Simulation summary

| Compound | Symmetry | System | Method | Remark | Result |
|---|---|---|---|---|---|
| Mo2BGe | P63/mmc | - | SG4 | - | volume 13.3 Å³ per atom |
| SrCa2Ga4 | Immm | +3.6% biaxial strain in the (001) plane | r2SCAN+D4 | - | density of states within about 0.2 eV of the Fermi level 0.523 states/eV per atom; energy relative to the unstrained cell 16.23 meV/atom; mean in-plane stress, positive in tension 2.664 GPa |
| Pd2Ni | I4/mmm | +3% uniaxial strain along [001], other dimensions held | PBEsol | without LO-TO splitting | highest zone-center phonon frequency 222 cm⁻¹ |
| ScHfCo4 | F-43m | - | PBEsol+DMFT | - | largest lasting moment of a d shell in the paramagnet 0.245 μB; largest instantaneous moment of a d shell 1.465 μB; mass enhancement of the quasiparticles 1.439 |
| Ti4Fe | I4/m | - | rev-vdW-DF2 | - | density of states within about 0.2 eV of the Fermi level 1.316 states/eV per atom |
| Sc3NiCu2 | Cmmm | +3% biaxial strain in the (001) plane | AM05 | - | density of states within about 0.2 eV of the Fermi level 0.745 states/eV per atom |
| WPt2Cu | Pmmm | - | LDA | - | density of states within about 0.2 eV of the Fermi level 0.676 states/eV per atom; mean Fermi velocity 4.600 10⁵ m/s |
| pseudobrookite Sc2TiO5 | - | - | r2SCAN | without LO-TO splitting | highest zone-center phonon frequency 780 cm⁻¹ |
| CaNi4O8 | R-3m | - | rev-vdW-DF2 | - | density of states within about 0.4 eV of the Fermi level 0.620 states/eV per atom; spin polarisation near the Fermi level 36.75 %; largest spin moment on one atom 1.141 μB |
| Ca3ZnAl3Ge2 | P-62m | - | AM05 | - | volume 20.4 Å³ per atom |
| La6IrO12 | R-3 | - | r2SCAN | - | net magnetic moment 0.16 μB per atom |
| AuZnIn2 | P63/mmc | - | HSE06 | - | theoretical band gap 0.00 eV |
| SrCaIn2Sn8 | C2/m | - | r2SCAN | - | volume 28.8 Å³ per atom |
| Hf2Mo2SSe5Te2 | Pm | - | r2SCAN+rVV10 | - | mean distance from Mo to its 6 nearest neighbours 2.604 Å; mean distance from Hf to its 6 nearest neighbours 2.687 Å |
| TaTiSi4 | F222 | - | SCAN | - | density of states within about 0.4 eV of the Fermi level 0.269 states/eV per atom |
| NbNiAg | P63/mmc | - | r2SCAN | - | volume 14.9 Å³ per atom |
| Ba2SrAl2MoO9 | P-3m1 | - | PBEsol | - | bulk modulus 160 GPa |
| Hg4SSe3 | Pm | - | PBEsol | - | shear modulus (Hill average) 14.07 GPa; Young's modulus (Hill average) 38.77 GPa; highest zone-centre vibration of the computed cell 246.0 cm⁻¹; Poisson's ratio (Hill average) 0.378; longitudinal speed of sound in a polycrystal 3.001 km/s; transverse speed of sound in a polycrystal 1.330 km/s |
| Cd3HgSeTe3 | Pmm2 | - | OFR2 | - | formation energy -0.44 eV per atom |
| GaVO4 | Cmcm | - | mBJ | - | theoretical smallest direct gap 3.951 eV |
| MgHfN2 | R-3m | at 2.5 GPa | r2SCAN | - | lowest optical phonon at the zone centre (negative if imaginary) 168.6 cm⁻¹ |
| LuCoIrGe2 | I-4m2 | -1.5% biaxial strain in the (001) plane | r2SCAN | - | strain normal to the (001) plane 1.230 % |
| TaVS5 | P-1 | - | PBEsol | - | density 5.089 g/cm³; mean distance to the nearest neighbour 2.254 Å; lattice constant a 5.543 Å; lattice constant b 6.802 Å; lattice constant c 7.509 Å; mean distance from the S site to its first shell of neighbours 2.315 Å |
| SnHfSi2O8 | Cmmm | - | PBEsol | without LO-TO splitting | highest zone-center phonon frequency 851 cm⁻¹ |